DFT results

cubic copper(II) hexafluorozirconate
functional: PBEsol+DMFT
max. long-lived d moment (PM state): 0.959 μB
maximum instantaneous local moment of a d shell: 0.982 μB

AgCu2GaS4 (Pmn21), -2% uniaxial strain along [001]
functional: PBEsol+DMFT
max. long-lived d moment (PM state): 0.031 μB
maximum instantaneous local moment of a d shell: 0.466 μB
quasiparticle mass renormalization: 1.016